Relaxed structures from a DFT study of interstitial O near the interface of HfO2/SiO2 on Si(001)

They can include metastable forms and reference structures, such as a clean host or a free molecule. Learned potentials proposed many of the starting structures, and made any amorphous part.

A periodic cell (H8Hf66O261Si244, charge -2), relaxed in HSE06:
579
Lattice="10.8885 10.8885 0 -10.8885 10.8885 0 1.0762 -0.3654 37.9438" pbc="T T T"
O -2.563 8.11 0.232
O -8.03 13.61 0.187
O 2.862 13.611 0.179
O -2.562 18.999 0.232
Si -1.42 9.262 0.261
Si -6.853 14.735 0.298
Si 4.04 14.735 0.287
Si -1.416 20.148 0.259
Si 1.599 1.722 0.432
Si 2.014 7.052 0.373
Si -6.777 9.385 0.429
Si 4.116 9.39 0.433
Si 1.603 12.61 0.427
Si 2.012 17.933 0.363
Si -3.683 6.968 0.499
Si -3.68 17.857 0.501
Si -1.704 3.568 0.622
Si -3.377 12.678 0.581
Si 7.512 12.677 0.577
Si -1.705 14.457 0.624
Si 0.251 8.146 1.544
Si 0.252 19.029 1.541
Si -8.053 10.937 1.627
Si 2.838 10.94 1.628
Si 3.031 5.46 1.721
Si -5.249 8.19 1.75
Si -2.398 10.9 1.717
Si 8.492 10.899 1.713
Si -5.21 13.665 1.666
Si 5.68 13.666 1.661
Si 3.032 16.346 1.714
Si -2.573 5.381 1.802
Si 5.642 8.19 1.752
Si -2.573 16.269 1.805
Si 0.105 2.759 1.864
Si 0.107 13.645 1.86
Si -1.095 6.791 2.992
Si -9.356 9.526 2.995
Si 1.533 9.53 2.997
Si -3.849 9.568 3.046
Si 7.042 9.569 3.045
Si -6.611 12.263 2.981
Si 4.28 12.266 2.979
Si -1.094 17.679 2.992
Si 1.565 4.157 3.068
Si -6.544 6.797 3.123
Si 4.346 6.799 3.127
Si 1.567 15.045 3.064
Si -1.102 1.287 3.193
Si -3.959 4.104 3.158
Si -1.1 12.176 3.193
Si -3.959 14.993 3.161
Si -2.536 2.704 4.433
Si 0.217 5.487 4.437
Si -7.973 8.186 4.381
Si -2.478 8.161 4.365
Si 2.916 8.188 4.383
Si -5.253 10.912 4.382
Si 5.637 10.913 4.38
Si -7.956 13.625 4.374
Si -2.535 13.593 4.434
Si 2.934 13.626 4.372
Si 0.219 16.374 4.434
Si -2.476 19.049 4.364
Si -5.242 5.464 4.531
Si -10.627 10.83 4.49
Si 0.263 10.832 4.492
Si -5.242 16.354 4.534
Si -1.152 4.088 5.765
Si 4.255 4.079 5.797
Si -3.827 6.832 5.795
Si 1.572 6.843 5.774
Si -6.6 9.539 5.754
Si -1.147 9.493 5.788
Si 4.291 9.541 5.753
Si -3.903 12.249 5.775
Si 6.986 12.248 5.774
Si -9.279 12.256 5.779
Si 1.612 12.258 5.779
Si -1.15 14.977 5.765
Si 4.255 14.968 5.796
Si -3.826 17.722 5.796
Si 1.571 17.73 5.773
Si -1.148 20.381 5.788
Si 0.216 2.724 7.122
Si 2.913 5.47 7.127
Si -5.224 8.187 7.127
Si 5.667 8.189 7.128
Si -2.52 10.883 7.104
Si 2.957 10.905 7.15
Si 8.367 10.881 7.104
Si -5.247 13.616 7.131
Si 0.219 13.614 7.122
Si 5.64 13.615 7.13
Si 2.913 16.358 7.126
Si -2.493 5.444 7.154
Si 0.211 8.156 7.157
Si -7.934 10.903 7.15
Si -2.491 16.335 7.154
Si 0.209 19.043 7.156
Si -1.171 1.358 8.463
Si -3.888 4.079 8.485
Si 1.562 4.112 8.477
Si -6.591 6.807 8.479
Si -1.142 6.803 8.523
Si 4.3 6.808 8.479
Si -9.316 9.526 8.486
Si -3.858 9.544 8.488
Si 1.576 9.528 8.485
Si 7.032 9.544 8.492
Si -1.167 12.249 8.462
Si -6.573 12.266 8.511
Si 4.319 12.265 8.513
Si -3.884 14.97 8.486
Si 1.565 15.001 8.479
Si -1.142 17.693 8.526
Si 2.955 2.783 9.823
Si -5.239 5.442 9.849
Si 5.653 5.445 9.849
Si -7.934 8.179 9.844
Si 2.957 8.181 9.843
Si 0.174 10.868 9.813
Si 11.058 10.864 9.815
Si -2.535 13.596 9.84
Si 8.346 13.591 9.84
Si 2.959 13.671 9.824
Si 0.211 5.438 9.872
Si -2.52 8.172 9.862
Si 8.368 8.172 9.869
Si -5.191 10.912 9.852
Si 5.698 10.909 9.858
Si 0.213 16.328 9.872
Si 1.562 1.377 11.053
Si 1.57 12.265 11.056
Si -1.209 4.082 11.176
Si -3.899 6.813 11.203
Si 1.589 6.82 11.197
Si 6.991 6.812 11.211
Si -6.531 9.536 11.178
Si -1.179 9.535 11.242
Si 4.361 9.53 11.186
Si -1.198 14.972 11.183
Si 1.589 17.707 11.201
Si 4.32 4.105 11.254
Si 9.706 9.536 11.252
Si -3.86 12.248 11.267
Si 7.027 12.244 11.277
Si 4.319 14.99 11.26
Si 0.166 2.649 12.406
Si -7.917 10.977 12.38
Si 2.973 10.972 12.386
Si 0.185 13.542 12.412
Si -2.555 5.456 12.558
Si 2.97 5.52 12.584
Si -5.206 8.183 12.609
Si 0.223 8.172 12.554
Si 5.684 8.177 12.624
Si -5.206 13.62 12.64
Si -2.546 16.346 12.564
Si 2.967 16.404 12.59
Si 0.224 19.06 12.561
Si -2.555 10.848 12.669
Si 8.328 10.844 12.685
Si 5.676 13.613 12.651
Si 1.523 4.046 13.663
Si -9.217 9.608 13.718
Si 1.674 9.599 13.718
Si 1.538 14.929 13.693
Si -1.158 6.816 13.899
Si -6.61 12.21 13.907
Si -1.093 12.204 13.89
Si 4.278 12.195 13.921
Si 9.783 12.209 13.906
Si -1.152 17.705 13.913
Si -6.636 6.929 14.024
Si 4.255 6.918 14.037
Si -3.871 15.004 14.014
Si 7.007 15.009 14.017
Si -3.883 9.483 14.121
Si 7.004 9.474 14.144
Si 2.615 2.536 15.031
Si 0.048 5.181 15.034
Si 0.048 16.064 15.049
Si 0.565 0.189 15.135
Si 0.559 11.063 15.134
Si 2.62 13.403 15.062
Si -2.164 2.962 15.175
Si -7.604 8.787 15.192
Si 3.27 8.766 15.207
Si -5.785 10.41 15.203
Si 5.093 10.393 15.226
Si -2.154 13.835 15.162
Si -5.044 5.774 15.299
Si 5.86 5.764 15.303
Si -2.648 7.849 15.43
Si 8.255 7.845 15.458
O 1.563 1.406 15.558
O -1.044 4.082 15.619
O 1.554 12.278 15.566
O -1.047 14.963 15.622
O -3.826 6.769 15.724
O 7.078 6.759 15.726
H 0.844 5.801 16.112
H 0.83 16.685 16.138
O 3.019 3.384 16.349
O 3.03 14.205 16.405
O 0.307 10.242 16.523
O -2.676 13.034 16.48
O 8.186 13.084 16.508
O 0.327 21.142 16.528
O 2.456 8.636 16.645
H -5.501 10.834 16.602
H 5.378 10.826 16.621
O 5.135 5.411 16.706
O 5.099 16.331 16.703
O 2.509 19.564 16.657
O -1.977 8.115 16.902
O -1.961 18.985 16.933
Si 1.281 9.373 17.517
Si 1.298 20.264 17.511
O -4.432 14.374 17.763
O 6.483 14.483 17.814
Si 2.586 3.416 17.911
O -0.828 5.955 17.939
Si -3.03 13.589 17.967
Si 7.867 13.656 17.996
Si 2.573 14.283 17.962
O -0.842 16.82 17.98
O 1.08 4.036 18.067
O 1.057 14.892 18.069
Si -5.544 15.504 18.094
Si 5.312 15.558 18.104
Si -1.118 7.532 18.166
O 0.308 8.291 18.213
Si -1.084 18.407 18.193
O 0.36 19.139 18.178
O -1.655 3.539 18.435
O -1.687 14.389 18.429
O -8.242 12.798 18.457
O 3.849 4.191 18.585
Si -0.38 4.548 18.63
O 1.983 10.296 18.628
O 2.653 12.816 18.596
O 3.826 15.114 18.601
Si -0.406 15.394 18.644
O -8.925 10.285 18.664
O -3.423 12.396 18.951
O 7.465 12.503 19.01
O 6.042 5.46 19.265
O -4.945 5.575 19.281
Si 2.053 11.646 19.525
Si -8.825 11.694 19.466
O -1.951 7.733 19.563
O -1.832 18.679 19.614
O 0.569 1.32 19.843
O 0.531 12.104 19.864
O 4.269 8.025 20.001
O -4.261 10.093 19.953
O 6.651 10.188 19.95
O -0.198 4.788 20.199
Si -3.378 11.438 20.245
O -0.215 15.605 20.213
Si 7.542 11.488 20.262
O -1.793 11.119 20.44
O 9.147 11.193 20.403
Si -4.513 5.209 20.805
O -7.931 11.564 20.791
Si -4.514 16.019 20.819
O 2.893 11.462 20.877
Si -0.483 1.071 21.023
O -3.083 4.523 21.056
Hf 5.788 8.803 21.1
Si -0.509 11.865 21.054
O -3.087 15.333 21.104
Si 3.353 7.472 21.234
Si -1.733 7.984 21.162
Si -1.783 18.886 21.234
O 3.274 5.844 21.3
Hf -4.912 8.824 21.304
O -5.658 15.024 21.415
O 5.252 15.098 21.433
O 6.336 6.59 21.515
O -4.496 6.683 21.491
O 1.894 8.032 21.527
O -0.488 8.855 21.453
O -3.845 12.11 21.623
O -6.763 8.239 21.738
O 7.126 12.14 21.668
O 3.195 16.675 21.662
O -0.667 19.861 21.738
Hf -1.201 4.494 21.82
Hf -1.215 15.335 21.842
O -0.843 2.45 21.87
O 7.708 8.522 21.929
O -0.847 13.265 21.873
O -1.622 6.582 22.025
O -3.027 8.597 22.013
O -1.622 17.45 22.035
O 2.793 3.266 22.11
Si 3.806 4.522 22.051
O 1.544 18.676 22.09
O 2.845 14.061 22.178
Si 3.858 15.296 22.194
O 0.206 0.325 22.285
O 0.13 11.079 22.319
Si 2.997 18.132 22.318
O 4.331 8.116 22.38
O -5.484 10.276 22.579
O 5.23 10.392 22.556
Hf -7.773 12.009 22.708
Hf 3.201 11.873 22.802
Hf 0.892 9.09 22.857
O 0.379 4.87 23.127
O 0.369 15.707 23.134
Hf 0.69 20.168 23.115
O -8.274 10.039 23.233
Hf -3.314 6.69 23.333
Hf 7.504 6.666 23.311
O 2.614 9.979 23.351
Hf 6.517 11.735 23.502
Hf -4.323 11.771 23.524
O -6.041 12.837 23.582
O 4.889 12.912 23.588
O 1.598 1.899 23.69
O 3.754 4.807 23.694
O 1.586 12.692 23.691
O -4.419 5.06 23.822
O 3.821 15.547 23.844
O -4.453 15.914 23.84
Hf -0.445 1.603 23.92
O -2.034 4.909 23.932
Hf -0.45 12.417 23.918
O -2.053 15.76 23.946
O -5.03 7.659 24.007
O -2.513 12.911 23.982
O 8.425 12.92 24.011
O 3.334 18.18 23.993
Hf 1.864 3.92 24.133
Hf 1.827 14.707 24.138
O 5.982 7.611 24.246
Hf 4.461 9.118 24.191
Hf -6.477 9.271 24.152
O 0.649 7.797 24.419
O 3.443 7.288 24.466
O 0.576 18.752 24.636
Hf -0.449 6.078 24.715
O 10.674 10.677 24.716
Hf -0.487 16.942 24.699
O -2.152 7.482 24.783
O -0.345 10.684 24.777
O -2.141 18.338 24.767
O -4.672 10.181 24.892
O 6.271 10.164 24.861
Hf 4.979 5.954 24.998
Hf -3.418 14.529 25.017
Hf 7.496 14.517 24.993
Hf 5.027 16.856 24.967
O -7.178 11.204 25.114
O 3.709 11.305 25.108
O 0.114 3.108 25.233
O 0.103 13.961 25.232
O 1.36 16.4 25.427
O 1.355 5.515 25.492
O -4.33 12.574 25.531
O 6.563 12.589 25.517
Hf -6.367 13.086 25.726
Hf 4.525 13.133 25.701
O 2.716 3.066 25.848
O 2.691 13.943 25.878
O -5.348 14.883 25.914
O 5.589 14.955 25.929
Hf 2.229 7.345 26.019
O -7.198 8.78 26.038
Hf 2.129 18.22 25.989
O 3.8 8.898 26.234
O -4.21 6.332 26.32
O 6.71 6.244 26.374
O 8.632 9.806 26.492
O 3.737 16.941 26.49
O 3.768 5.965 26.612
O -1.105 6.05 26.604
O -2.289 9.773 26.555
O -1.108 16.892 26.594
Hf 8.289 7.579 26.746
Hf 6.844 10.655 26.717
Hf -2.589 7.613 26.781
O 1.254 9.136 26.849
Hf -0.354 10.472 26.765
Hf 10.534 10.48 26.765
Hf -4.053 10.672 26.752
O 1.477 0.826 26.881
O -2.909 3.784 26.895
Hf -7.875 10.483 26.935
Hf 3.03 10.555 26.947
O 1.419 11.71 26.868
O -2.943 14.64 26.934
O 1.264 20.042 26.87
O -0.943 1.505 27.036
Hf 0.938 2.771 27.12
O -0.978 12.386 27.074
Hf 0.901 13.636 27.124
O -6.217 11.814 27.383
O 4.679 11.879 27.376
O 6.564 8.835 27.566
O -4.416 8.864 27.573
Hf -4.398 4.952 27.862
Hf -4.397 15.824 27.918
O 1.905 17.798 28.05
O -0.931 18.826 28.017
O -0.932 7.941 28.054
O -0.511 3.944 28.198
O 1.988 6.964 28.154
O -3.647 12.04 28.202
O 7.261 12.047 28.161
O -0.519 14.822 28.213
O 2.23 3.806 28.338
O 2.221 14.687 28.317
Hf -2.035 13.409 28.394
Hf 8.862 13.414 28.362
Hf 3.367 5.508 28.543
O -2.883 6.187 28.541
O -5.992 14.572 28.503
O 4.892 14.608 28.459
Hf 3.356 16.373 28.472
O -2.864 17.05 28.577
Hf -0.948 5.887 28.738
Hf -0.939 16.766 28.727
O -5.698 6.425 28.835
O 5.218 6.42 28.906
O -8.132 9.708 28.891
O 2.697 9.806 28.916
O -0.291 10.349 28.881
O 10.606 10.349 28.856
Hf 0.817 8.537 28.974
Hf 0.804 19.415 28.961
Hf -5.311 12.785 29.213
Hf 5.584 12.797 29.166
O 0.898 1.887 29.394
Hf -5.135 8.353 29.391
Hf 5.771 8.361 29.372
O 0.901 12.778 29.401
O -3.615 14.355 29.444
O 7.276 14.369 29.396
O 5.382 10.498 29.618
O -5.509 10.487 29.677
O -7.176 12.399 29.931
O 3.732 12.428 29.921
O 0.151 6.946 30.129
O 0.161 17.843 30.12
Hf 2.342 2.976 30.214
Hf 2.343 13.875 30.195
O -1.649 12.762 30.292
O 9.232 12.764 30.261
O 2.879 5.085 30.433
O -3.528 8.228 30.39
O 7.366 8.248 30.387
O 2.879 16.019 30.371
Hf -7.304 10.37 30.536
Hf 3.603 10.395 30.53
Hf -0.017 11.381 30.581
Hf 10.87 11.387 30.572
O -1.366 4.634 30.787
O -1.359 15.522 30.793
O -6.483 8.486 30.917
O 4.411 8.508 30.901
O 0.87 9.36 30.902
O 0.88 20.26 30.878
O 5.849 13.388 31.246
O -5.052 13.38 31.276
Hf -2.975 14.128 31.406
Hf 7.905 14.131 31.379
O 1.93 0.841 31.63
O 1.942 11.732 31.622
O 1.047 3.675 31.692
O 1.069 14.589 31.684
Si 7.703 8.427 31.949
Si -0.319 4.485 31.992
Si -3.186 8.421 31.951
Si -0.308 15.382 31.992
O 3.484 3.373 32.112
O -3.82 4.926 32.102
Hf 0.255 7.858 32.125
O 3.511 14.296 32.065
O -3.812 15.812 32.12
Hf 0.26 18.756 32.121
O -1.734 7.851 32.22
O -1.727 18.757 32.212
O 2.387 7.208 32.267
O -3.43 9.963 32.344
O 7.453 9.969 32.346
O -1.014 10.996 32.301
O 9.87 11.003 32.285
O 2.391 18.112 32.268
Hf 2.509 16.086 32.446
Hf 2.492 5.177 32.474
Si -6.075 13.479 32.537
Si 4.822 13.494 32.508
O 0.341 5.805 32.633
O 0.344 16.71 32.625
O -7.687 9.84 32.724
O 3.216 9.845 32.725
O -3.078 12.609 32.674
O 7.811 12.617 32.654
O -4.386 7.599 32.776
O 6.508 7.599 32.77
Hf 4.049 7.954 32.941
Si -2.479 11.147 32.942
Si 8.406 11.155 32.932
O -6.648 12.003 32.926
O 4.24 12.023 32.899
O 4.735 5.958 32.971
Hf -6.832 7.96 32.955
Si -8.159 11.361 33.011
Si 2.736 11.363 33.004
O 4.733 16.847 32.963
O -1.105 3.588 33.126
Si -4.509 5.948 33.104
Si 6.38 5.951 33.11
O -1.086 14.475 33.125
O 0.295 8.701 33.938
O -5.467 14.189 33.877
O 5.422 14.194 33.859
O 0.296 19.594 33.935
O 1.914 0.779 34.339
O 1.921 11.672 34.331
O 2.436 5.212 34.447
O 2.436 16.103 34.42
O -3.698 5.845 34.523
O -3.703 16.743 34.532
O -2.626 10.956 34.571
O 8.269 10.969 34.561
Si -0.898 3.437 34.769
O 3.421 7.636 34.823
Si -0.893 14.323 34.77
O 3.422 18.52 34.83
O 0.622 2.879 35.135
O 0.627 13.769 35.139
O -1.259 4.904 35.335
O -1.624 7.455 35.277
O -2.081 13.389 35.305
O 8.802 13.397 35.309
O -1.263 15.79 35.333
O -1.623 18.343 35.275
O 3.485 2.518 35.38
Si 2.454 6.475 35.442
Si -0.129 8.132 35.367
O 3.488 13.412 35.369
Si -5.78 13.671 35.395
Si 5.11 13.675 35.379
Si 2.451 17.354 35.432
Si -0.128 19.019 35.363
Si 1.954 1.942 35.47
Si -2.407 6.057 35.489
O 6.204 12.461 35.538
Si 1.959 12.832 35.465
Si -2.406 16.946 35.491
Si -3.072 12.13 35.577
Si 7.815 12.134 35.573
O -4.683 12.459 35.553
O 0.95 6.998 35.763
O 0.948 17.879 35.751
O -0.092 9.216 36.617
O -5.457 14.675 36.646
O 5.434 14.675 36.634
O -0.086 20.1 36.615
O 1.87 1.242 36.934
O 2.883 5.91 36.913
O 1.879 12.128 36.928
O 2.877 16.787 36.904
O -3.037 6.004 36.99
O -3.032 16.891 36.994
O -2.743 11.669 37.085
O 8.14 11.669 37.081
H -0.138 3.636 37.245
H -5.054 9.594 37.165
H 5.84 9.597 37.169
H -0.142 14.524 37.246
O -6.786 7.891 37.907
O 4.104 7.898 37.916
